Computed values

OH-covered m-HfO2(-111) (terminal hydroxyls: 2.3 nm⁻², bridging hydroxyls: 2.3 nm⁻²), inhibitor layer of (dimethylamino)trimethylsilane (bound by SiMe3(NMe2) + H* → SiC3H9* + C2H7N), in-plane cell area 1.31 nm² | optB88-vdW//r²SCAN+rVV10 (remark: r2SCAN+rVV10 missed its lab check on layers' densities and losses) | number of molecules per unit area at saturation (until sites run out or further molecules gain over 0.5 eV less than the first) 3.1 molecules per nm²
bare TiN(100), reaction Ru(tmm)(CO)3 → Ru(tmm)(CO)2* + CO* (Ru(tmm)(CO)3 = tricarbonyl(trimethylenemethane)ruthenium) at a full inhibitor layer of diethyl sulfide (bound by Et2S → C2H5S* + C2H5*; 2.2 per nm²), 1.78 nm² cell | r²SCAN+rVV10 (remark: an unconfirmed saddle; other bonds change too) | q_Bader of the reacting Ti atom at the transition state 1.89 e | q_Bader of the reacting Ru atom at the transition state 0.88 e | q_Bader of the reacting C atom at the transition state 0.92 e